{"formula": "zincblende Si0.5Ge0.5", "xc": "HSE06", "computed lowest direct band-gap energy E_dir [eV]": 2.665}